At the GGA-PBEsol level, a neutral Sr vacancy in Sr2Pd3InGe4 (P-4m2) (30-atom cell, from the pure elements) shows a ΔEf of 3.71 eV.

According to PET-MAD-S 1.6 (machine-learned potential), monoclinic La6Sc3CoPt5 (C2/m) (dopants far apart) has a defect pairing energy (negative when pairing is favourable) of 0.009 eV.

According to GGA-PBEsol, Ru2CoNi2Al3 (R3m) has a N(E) within ~0.2 eV of EF of 0.754 states/eV per atom, a spin polarisation near the Fermi level of -49.79 % and a largest single-site spin moment (m_max) of 1.691 μ_B.

According to r²SCAN, gold at the cobalt position (Au(Co)) in cubic V3Co (Pm-3n) (1-in-8 replacement) has a N(E) within ~0.4 eV of EF of 1.075 states/eV per atom.

At the r2SCAN+D4 level, oxygen at the fluorine position (O(F)) (next to 1 Ga) in weberite-type MgAg2GaF7 (1-in-28 replacement) shows a ΔE_sub of 2.53 eV.

According to GGA-PBEsol, GeAs5 (C2/m) has a N(E) within ~0.4 eV of EF of 0.417 states/eV per atom.

At the HSEsol level, the (0001) face of trigonal AgCu2 (P3_112) (13.0 Å slab) shows a calculated band gap Eg of 0.00 eV.

At the r²SCAN level, a neutral F vacancy in Fr5HF4 (I4/m) (30-atom cell) shows a calculated maximum gap around the Fermi energy of 2.167 eV and a calculated HOMO-LUMO energy gap ΔEHL of 0.569 eV.

At the HSE level, tin at the germanium position (Sn(Ge)) in tetragonal Mg2Ir5B2Ge (P4/mbm) (1-in-4 replacement) shows a N(E) within ~0.4 eV of EF of 0.112 states/eV per atom.

According to r2SCAN+rVV10, monoclinic PdNi2Se2 (C2/m) has a N(E) within ~0.4 eV of EF of 0.695 states/eV per atom.

According to GGA-PBEsol, monoclinic Mg2Hg2SeS3 (Pm) (remark: doubtful) has a hole effective mass (harmonic mean over directions) of 0.634 mₑ.

According to PET-OMAD-S (machine-learned potential), a neutral Sn vacancy in Ti5Sn2 (C2/m) (28-atom cell, Sn-rich) has a ΔEf of 3.48 eV.

At the GGA-PBEsol level, the (11-20) face of rhombohedral MgSc2Se (R-3m) (3.6 Å slab) shows an electron work function of 3.49 eV.

According to r²SCAN, lithium at the magnesium position (Li(Mg)) in rhombohedral MgLaAu4Zn2 (R-3m) (1-in-4 replacement) (remark: doubtful) has a ΔE_sub of -0.01 eV.

At the r²SCAN level, nitrogen at the oxygen position (N(O)) (2-fold site) in orthorhombic CdPtRh2O6 (Cmmm) (1-in-24 replacement) shows a N(E) within ~0.4 eV of EF of 0.558 states/eV per atom.

According to PET-MAD-S 1.6 (machine-learned potential), orthorhombic ordered Hf0.5Zr0.5Si (Pmc2_1) has a mean atomic volume of 17.3 Å^3/atom.

At the GGA-PBEsol level, trigonal Ir2Pt (P-3m1) shows a N(E) within ~0.2 eV of EF of 1.152 states/eV per atom and a Fermi velocity averaged over the Fermi surface of 4.901 10⁵ m/s.

At the TM level, gallium at the germanium position (Ga(Ge)) in hexagonal HfRh6Ge3P (P-6m2) (1-in-9 replacement) shows a N(E) within ~0.4 eV of EF of 0.462 states/eV per atom.

At the DFT-LDA level, a slab model of the (100) surface of MgNi2Si2 (thickness ≈ 11 Å, indices referred to the ordered cell) shows a N(E) within ~0.2 eV of EF of 0.454 states/eV per atom.

At the r²SCAN level, a neutral vacancy on the selenium sublattice (V(Se)) (next to 2 Cd and 2 Zn) in orthorhombic ordered Cd0.75Zn0.25Se (Amm2) (32-atom simulation cell, with respect to the elemental phases) shows a ΔEf of 3.23 eV.

At the DFT-LDA level, a neutral vacancy on the tin sublattice (V(Sn)) in trigonal MgGa2SnO6 (P-3m1) (40-atom supercell) (remark: doubtful: the moment doesn't fit the electron count, so bands are partly filled on this k-mesh) shows a total magnetic moment per cell of 3.17 μ_B and a largest single-site spin moment (m_max) of 0.504 μ_B.

At the BEEF-vdW level, monoclinic La6Co2N (C2/m) shows a N(E) within ~0.2 eV of EF of 1.068 states/eV per atom.

At the vdW-DF-cx level, the (10-10) face of hexagonal LaPdCd (P-62m) (6.6 Å slab) shows a N(E) within ~0.2 eV of EF of 0.869 states/eV per atom.

According to r²SCAN, a neutral K vacancy (site 2 of 2) in K3In2Br5 (I4/mmm) (30-atom cell, from the pure elements) has a ΔEf of 3.47 eV.

According to vdW-DF2, the (100) face of orthorhombic ZrIrSi (Pnma) (9.8 Å slab) has a N(E) within ~0.2 eV of EF of 0.591 states/eV per atom.

According to GGA-PBEsol, the (10-10) face of hexagonal SrAl (P6_3/mmc) (7.7 Å slab) has a N(E) within ~0.2 eV of EF of 1.232 states/eV per atom.

According to OFR2, the (110) face of tetragonal YAgCu (I4mm) (7.5 Å slab) (remark: doubtful: it includes the strain energy of another functional's geometry) has a specific surface energy of 1.07 J m-2.

According to rev-vdW-DF2, Y4Po3Te (Pm-3m) has a N(E) within ~0.4 eV of EF of 0.616 states/eV per atom, a VRH shear modulus G of 15.62 GPa, an aggregate Young's modulus Y (VRH) of 43.04 GPa, an ω_max(Γ) of the simulation cell of 153.8 cm-1 and a νH of 0.378.

According to HSE, a neutral vacancy on the oxygen sublattice (v(O)) (site 1 of 4) in triclinic VP2O7 (P1) (40-atom simulation cell, with respect to the elemental phases) has a ΔEf of 2.18 eV.

At the r²SCAN level, the (010) face of orthorhombic La2RhSn4 (Amm2) (4.6 Å slab) shows a specific surface energy of 0.97 J m-2.

At the DFT-LDA level, the (110) face of tetragonal ordered Hf0.5Zr0.5Ga (I4_1md) (6.8 Å slab) (remark: doubtful: it includes the strain energy of another functional's geometry) shows a specific surface energy of 1.94 J m-2.

At the r²SCAN level, the (10-10) face of trigonal PtNi5 (P-3m1) (8.9 Å slab) shows a specific surface energy of 2.10 J m-2.